1. zinc-blende GaAs (space group F-43m), S on As's site next to a vacancy of Ga, charge -2: r2SCAN meta-GGA (remark: such values missed their lab check; one k-point can split like atoms by about 0.3 eV) As 3d binding energy shift relative to defect-free bulk in the initial-state approximation (single atom 2.8 Å from the defect centre) -1.12 eV, mean initial-state As 3d binding energy shift of 2 atoms at 2.9 Å from the defect centre, relative to the pristine crystal -1.14 eV